Calculations on tetragonal Ba5CaGa2O2 (I4/mmm) with vdW-DF3-opt1 (remark: doubtful: the cell and its end members may not have kept one structure) yield an energy of mixing from Ca3GaO and Ba3GaO in the Pm-3m structure of 18.17 meV/atom. Calculations on tetragonal BaCa5Ga2O2 (I4/mmm) with SevenNet-l3i5 (machine-learned potential) (remark: doubtful: the cell and its end members may not have kept one structure) yield an energy of mixing from Ca3GaO and Ba3GaO in the Pm-3m structure of 46.53 meV/atom.